We ran PET-OMat-S (machine-learned potential) on WNi₄Al₃ (space group I4/mmm) and found that its heat of formation is -0.40 eV atom⁻¹.